Calculated properties

* Co₂Al₃ (#139), substitutional zinc impurity at the cobalt site, 1 out of 10: r²SCAN DOS within ~0.4 eV of E_F 0.251 states/eV per atom, degree of spin polarisation around E_F 12.39 %, net spin magnetisation per cell 6.05 μB, largest atomic spin magnetic moment 0.915 μB
* Mo₂STe₃ (#156): r2SCAN+rVV10 a 3.447 Å, c lattice constant 27.39 Å
* V₃CoNi₂ (#123), (110) surface, 3.5 Å thin film: PBEsol electron work function 4.41 eV
* CoNiCu (#99), (110) surface, 6.9 Å thin film: HSE06 electron work function 4.22 eV
* Ti2RuCoSi2 (Pmn21), (100) surface, 5.7 Å film: r2SCAN+rVV10 electron work function 4.57 eV
* Zr3Pt4Si4 (C2/m), Ga substituting for Si (next to 6 Pt and 3 Zr), 1 in 12: HSEsol DOS within ~0.4 eV of E_F 0.249 states/eV per atom
* RaWF₆ (#166): PET-MAD-S 1.6 (machine-learned potential) (remark: without LO-TO splitting) highest Γ-point phonon frequency 587 1/cm
* VMnFeCo (#216): PBEsol+DMFT calculated band gap 0.00 eV
* ZrSnS4 (P21/m): TASK electron effective mass 0.94 mₑ
* MoRu₃Ge₄ (#146): r²SCAN DOS within ~0.4 eV of E_F 0.602 states/eV per atom
* CrFeNi₆ (#123), substitutional platinum impurity at the nickel site (next to 2 Cr, 2 Fe and 8 Ni), 1 out of 24: r²SCAN DOS within ~0.4 eV of E_F 0.831 states/eV per atom, degree of spin polarisation around E_F 11.04 %, net spin magnetisation per cell 38.37 μB, largest atomic spin magnetic moment 3.230 μB
* LaMnSiN (#129), neutral boron interstitial defect, cell size N_atoms = 32: r²SCAN displacement d_max of the most displaced host atom 0.154 Å
* HfZr₂W₃N₆ (#143): BEEF-vdW DOS within ~0.4 eV of E_F 0.178 states/eV per atom, enthalpy of mixing ΔH_mix from the P6̄ end members HfWN₂ and ZrWN₂ 0.013 meV per atom
* Mg₃Cd₃S₄Te₂ (#8), substitutional zinc impurity at the magnesium site (site 1 of 3), 1 out of 9: r²SCAN substitution energy 1.48 eV
* BaMn₃As₃ (#176), (101̄0) surface, 15.0 Å thin film: HSE06 (remark: doubtful) electron work function 2.99 eV
* In₂GaP₂As (#164), (112̄0) surface, 9.5 Å thin film: mTASK electron work function 4.81 eV
* V₂Pd₃ (#139), (110) surface, 5.7 Å thin film: PBEsol electron work function 4.71 eV
* Pd₃In₇ (#229), substitutional arsenic impurity at the palladium site, 1 out of 12: rev-vdW-DF2 (remark: doubtful) DOS within ~0.4 eV of E_F 0.268 states/eV per atom
* LaY₂Ga₃N₆ (#5): r²SCAN enthalpy of mixing ΔH_mix from the P3121 end members LaGaN₂ and YGaN₂ -2.645 meV per atom
* Hg₇BiO₈ (#1), dopant pair: middle: r2SCAN+D3(BJ) shortest Bi–Bi distance 4.364 Å
* PdNiGe (#129), substitutional indium impurity at the nickel site, 1 out of 8: r²SCAN a 3.680 Å, c lattice constant 6.255 Å, average distance from the dopant site to its 8 nearest neighbors 2.647 Å, lattice volume change on a per-atom basis 4.633 %
* silicon(IV) oxide (#72), substitutional beryllium impurity at the silicon site (site 2 of 2), 1 out of 12: M05-2X (remark: doubtful) calculated max. energy gap near E_F 4.849 eV [measured: undoped SiO2 (phase not stated): band gap 9.0 eV (300 K)]
* Zr₆CuAs₂, slab model of the (101̄0) surface, approximately 13 Å thick, indexed in the ordered unit cell, with Ti on the outermost Zr sites: PBEsol electron work function 3.70 eV
* Ag₂ZnAsSe₃S (#1): PET-MAD-S 1.6 (machine-learned potential) polycrystalline shear modulus in the Voigt-Reuss-Hill approximation 9.64 GPa, VRH-averaged elastic modulus E 27.16 GPa, frequency of the highest optical mode at Γ in the computed cell 275.4 1/cm, enthalpy of mixing ΔH_mix from the I4̄ end members Ag₂ZnAsS₄ and Ag₂ZnAsSe₄ 1.847 meV per atom, Poisson's ratio from the Hill-averaged bulk and shear moduli 0.409, polycrystalline longitudinal sound velocity 3.462 km/s
* MgTaGe, slab model of the (001) surface, approximately 14 Å thick, indexed in the unit cell of the ordered structure: r²SCAN DOS within ~0.2 eV of E_F 0.542 states/eV per atom
* La₆SnGe (#123), neutral lanthanum vacancy defect (next to 8 La and 4 Sn), cell size N_atoms = 32: r²SCAN avg. 1NN radial relaxation around the defect (+ outward, − inward) -0.143 Å, displacement d_max of the most displaced host atom 0.255 Å
* D022 VAl3 (I4/mmm), Si substituting for V, 1 in 9: HSE06 DOS within ~0.4 eV of E_F 0.299 states/eV per atom
* ytterbium dirhodium disilicide (#139), neutral rhodium vacancy defect, cell size N_atoms = 25: HSE06 (remark: doubtful) DOS within ~0.4 eV of E_F 0.353 states/eV per atom
* Zn₂SnGeAs₄ (#82): HSE06 directionally averaged hole effective mass (harmonic mean) 0.116 mₑ, enthalpy of mixing ΔH_mix from the I4̄2d end members ZnSnAs₂ and ZnGeAs₂ 5.028 meV per atom
* Hf₂Ni₂AlSb (#122): r²SCAN electron effective mass 0.57 mₑ
* ZrPd2Si2 (Cmc21): HSE06 (remark: doubtful: it includes the strain energy of another functional's geometry) formation enthalpy -0.92 eV atom⁻¹
* Zr₈C₃N₄ (#12), neutral carbon antisite on the nitrogen site (site 3 of 3), cell size N_atoms = 30: r²SCAN DOS within ~0.4 eV of E_F 0.230 states/eV per atom